DFT results

When the (110) facet of Pt2Ni5Ga2 [C2/m, No. 12] (6.8 Å film) is calculated with r2SCAN, the ⟨d_NN⟩ is 2.416 Å, the slab thickness between the outermost nuclei is 6.037 Å and the separation of the closest pair of atoms is 2.380 Å.
When Ti4NiAg [P4/mmm] is calculated with HSE06, the D(E) averaged from about 0.4 eV below to about 0.4 eV above E_F is 0.504 states/eV per atom.
We ran MS-B86bl on the (100) facet of MgCd2Hg2Te5 [Imm2, No. 44] (9.2 Å film) and found that its valence band maximum below the vacuum level is 5.15 eV.
When CaPdAlSi2 [I-4m2, No. 119] is calculated with MACE-MPA-0 (machine-learned potential), the K_0 is 97 GPa.
We ran r2SCAN+D3(BJ)-ATM on carbon at the oxygen position in NaPt3O4 [Pm-3n, No. 223] (1 in 16) and found that its D(E) averaged from about 0.4 eV below to about 0.4 eV above E_F is 0.174 states/eV per atom.
We ran r2SCAN on the (11-20) facet of Li2BaSrSb2 [P-3m1, No. 164] (9.7 Å film) and found that its valence band maximum below the vacuum level is 3.47 eV.
We ran LDA on the (110) facet of U2PtC2 [I4/mmm, No. 139] (4.9 Å film) and found that its surface energy is 1.76 J m⁻².
We ran HSE12 on MgCd3Zn2S6 [P31m, No. 157] and found that its computed minimum vertical band gap is 3.058 eV.
We ran PET-OMat-S (machine-learned potential) on the (110) facet of Ta5Mn4Fe [P4/mmm, No. 123] (6.4 Å film) and found that its surface energy is 2.67 J m⁻².
We ran HSE06+D3(BJ) on bismuth at the selenium position (site 3 of 3) in WMoSSe3 [P2/m, No. 10] (1 in 12) and found that its computed largest spacing between adjacent energy levels near the Fermi level is 0.902 eV and its computed HOMO-LUMO energy gap ΔE_HL is 0.000 eV.
When the (100) surface of YCu2Zn [Pnma] (10.2 Å film) is calculated with PBEsol, the work function is 4.23 eV.
We ran HSE06 on a neutral yttrium-on-lanthanum antisite in MgLa2YO [P4/mmm, No. 123] (30-atom cell, from the pure elements) (remark: doubtful: it includes the strain energy of another functional's geometry) and found that its ΔE_f is 0.05 eV.
We ran HLE17 on the (110) facet of pyrite-type palladium pernitride (6.9 Å film) and found that its computed band gap is 0.00 eV.
When VMn3Se6 [R3, No. 146] is calculated with PBEsol+DMFT (remark: not the ground state), the largest local d moment surviving at long times in the paramagnet is 3.231 Bohr magnetons and the highest instantaneous on-site magnetic moment of the d electrons is 3.479 Bohr magnetons.
We ran PBEsol on Ti2Ni3Si4 [P-3m1, No. 164] (remark: without LO-TO splitting) and found that its highest Γ-point phonon frequency is 366 cm-1.
When a free-standing 2D crystal of Pt2Se3Te [C2/m, No. 12] (2 layers) is calculated with r2SCAN+rVV10, the computed minimum vertical band gap is 0.622 eV.
We ran MACE-MPA-0 (machine-learned potential) on Na6OTe2 [P-3m1] and found that its wavenumber of the lowest-lying optical phonon at the Brillouin zone centre (negative if imaginary) is 36.40 cm-1.
We ran PBEsol on hafnium at the yttrium position in YSc2Pd4In [R-3m, No. 166] (1 in 4) and found that its substitution energy E_sub is 0.06 eV.
When zinc at the iron position in Mg2Fe3P [R-3m, No. 166] (1 in 12) is calculated with r2SCAN (remark: not the ground state), the substitution energy E_sub is -0.14 eV.
When zinc at the magnesium position in Rb2MgMnF6 [P4/mmm, No. 123] (1 in 4) is calculated with optB88-vdW (remark: not the ground state), the net spin magnetization integrated over the cell is 20 Bohr magnetons and the maximum local spin moment is 4.593 Bohr magnetons.
When a neutral vacant nitrogen site in MgCoNi2N [P4/mmm, No. 123] (30-atom cell, from the pure elements) is calculated with PBEsol, the ΔE_f is 1.03 eV.
When Ni5Pt4 [I4/mmm, No. 139] is calculated with MS-B86bl, the total magnetic moment per atom is 0.60 Bohr magnetons per atom.
When MgZn7S7Te [P1] is calculated with evGW@r2SCAN, the computed largest spacing between adjacent energy levels near the Fermi level is 2.729 eV and the computed HOMO-LUMO energy gap ΔE_HL is 2.729 eV.
When Br substituting for I in PrOI [Cmme] (1 in 8) is calculated with rVV10, the unit cell dimension a is 5.816 Å, the lattice parameter b is 5.819 Å, the c is 9.031 Å, the average of the 17 shortest interatomic distances from the doping site is 3.810 Å and the relative change in volume per atom is -1.286 %.